Calculated properties

Re3MnGa2Al2Si4 in P4mm by r2SCAN => K_0 211 GPa
CrB-type YCo in Cmcm by r2SCAN+rVV10 => K_0 72 GPa
Pt19Ag6Au5B4 in Pm by r2SCAN => K_0 200 GPa
KY3In2Se6 in C2/m by r2SCAN => K_0 40 GPa
Sc2Zr2GeS8 in P2_1/c by r2SCAN => K_0 44 GPa
Pb2Bi2Cu2O4TeSe in Pmma by r2SCAN+rVV10 => K_0 52 GPa
Be4N2S in Fd-3m by r2SCAN+rVV10 => K_0 177 GPa
La2MnHfW6O24 in P1 by r2SCAN => K_0 56 GPa